| Crystal | Symmetry | Case | Theory | Remark | Result | expt. |
|---|---|---|---|---|---|---|
| TaIrTe4 | Pmn21 | - | PET-MAD-S 1.6+D3(BJ) (machine-learned potential) | - | energy of formation -0.43 eV per atom | - |
| Pd4S | P-421c | (100) surface, 5.2 Å film | vdW-DF-cx | - | density of states within about 0.2 eV of the Fermi level 1.079 states/eV per atom | - |
| Li₂AgAuO₂ | Fmmm | neutral Ag-site vacancy (V_Ag), 36-atom cell, from the pure elements | PET-MAD-S 1.6 (machine-learned potential) | - | defect formation energy 0.65 eV | - |
| B₄Al₄P₆SbAs | Imm2 | - | PET-OMAD-S+D3(BJ) (machine-learned potential) | - | energy of formation -0.10 eV per atom | - |
| lead chloride iodide | - | two-dimensional structure | HSEsol | - | calculated band gap 3.48 eV | - |
| (10-10) wurtzite H₄NF surface | - | 7.5 Å film | DFT-LDA | - | ionization potential 7.11 eV | - |
| YInN2 | P4/mmm | (110) surface, 4.8 Å film | DFT (PBE) | - | work function 3.54 eV | - |
| Heusler TiRu₂Al | - | neutral Ti antisite on the Ru site (Ti_Ru), 32-atom cell, from the pure elements | DFT-LDA | - | defect formation energy 0.59 eV | - |
| SnSi₅C₆ | P3m1 | - | HSE06@PBE | - | calculated widest gap near the Fermi level 1.793 eV; calculated gap between filled and empty levels 1.793 eV | - |
| HfPd₂ | I4/mmm | Au incorporated on the Pd sublattice (Au_Pd), 1 in 18 | revPBE | doubtful: it includes the strain energy of another functional's geometry | substitution energy 0.03 eV | - |
| InAlS₃ | Cm | two-dimensional structure, 1 layer | PBEsol+D3(BJ) | doubtful | ionization potential 6.49 eV | - |
| tin dioxide | - | thin film exposing the (100) face, about 7 Å thick | DFT-LDA | - | ionization potential 8.32 eV | - |
| Ir2NiSi6 | I4/mmm | (100) surface, 5.9 Å film | r2SCAN meta-GGA | doubtful: it includes the strain energy of another functional's geometry | surface energy 1.49 J/m² | - |
| ZrSnTe4 | C2/m | - | rVV10 | - | density of states within about 0.4 eV of the Fermi level 0.500 states/eV per atom | - |
| (11-20) barium disilicide surface | P6/mmm | 6.1 Å film | DFT-LDA | - | calculated band gap 0.00 eV | bulk BaSi2 (orthorhombic BaSi2 type, Pnma): band gap 1.3 eV (300 K, indirect) |
| Sr₂HfZrO₆ | I4/m | N incorporated on the O sublattice (N_O) (2-fold site), 1 in 18 | SevenNet-l3i5+D3(BJ) (machine-learned potential) | - | substitution energy 5.18 eV | - |
| AlW2 | Fmmm | (001) surface, 19.6 Å film | PET-OMAD-S (machine-learned potential) | - | surface energy 3.90 J/m² | - |
| ordered ZnS₀.₅Se₀.₅ | Cm | - | Stillinger-Weber (force field) | - | volume 21.4 Å³ per atom | - |
| niobium disulfide | - | two-dimensional structure | revPBE | doubtful: the average over energy may be far from the value at the Fermi level itself, and can even change the other way | density of states within about 0.4 eV of the Fermi level 0.667 states/eV per atom | - |
| (100) TiVO₄ surface | Cmmm | 6.4 Å film | DFT (PBEsol) | - | mean distance to the nearest neighbour 1.819 Å; distance between the film's outermost nuclei 6.055 Å; shortest distance between two atoms 1.728 Å | - |
| Co2FeAl | Fm-3m | (110) surface, 6.0 Å film | DFT (PBE) | - | density of states within about 0.2 eV of the Fermi level 0.778 states/eV per atom; spin polarisation near the Fermi level -40.36 %; largest spin moment on one atom 2.644 μB | - |
| Bi2O2S | I4/mmm | - | SevenNet-0 (machine-learned potential) | - | energy of formation -0.99 eV per atom | - |
| TaMoS₄ | Cm | - | PBE+D3(BJ) | - | mean spacing of the layers 5.874 Å | - |
| (11-20) ZrSiC₂ surface | R3m | 9.9 Å film | DFT (PBEsol) | doubtful: it includes the strain energy of another functional's geometry | surface energy 1.48 J/m² | - |
| 2H β-gallium selenide | - | two-dimensional structure, 3 layers | PBE+D3(BJ) | - | mean distance to the nearest neighbour 2.468 Å; height between the outermost atoms 20.81 Å; mean spacing of the layers 7.988 Å | - |
| LiSrTiH₆ | F-43m | neutral Sr-site vacancy (V_Sr), 36-atom cell | DFT (PBEsol) | - | mean outward shift of the defect site's first shell of neighbours 0.289 Å; largest shift of a host atom 0.530 Å | - |
| Re₃MoO₁₂ | Im-3m | neutral O-site vacancy (V_O) (next to 2 Re), 32-atom cell | DFT-LDA | doubtful | density of states within about 0.4 eV of the Fermi level 0.251 states/eV per atom | - |
| ordered Si₀.₂₅Ge₀.₇₅ | P-4m2 | - | MACE-MPA-0 (machine-learned potential) | - | highest zone-centre vibration of the computed cell 343.0 cm⁻¹; energy of mixing from Ge and Si in the Fd-3m structure 9.275 meV/atom | - |
| NbTaTi₂Si₄ | Pmmm | Al incorporated on the Si sublattice (Al_Si) (site 2 of 2), 1 in 16 | r2SCAN meta-GGA | - | density of states within about 0.4 eV of the Fermi level 0.467 states/eV per atom | - |
| TiMo5 | P2/m | (100) surface, 5.5 Å film | PET-OMat-S (machine-learned potential) | - | surface energy 2.99 J/m² | - |
| (001) PtCo₂Si₆ surface | Immm | 5.8 Å film | PET-OMat-S (machine-learned potential) | - | surface energy 1.63 J/m² | - |
| (010) cotunnite-type barium fluoride surface | - | 6.2 Å film | DFT (PBE) | - | electron affinity 1.06 eV | - |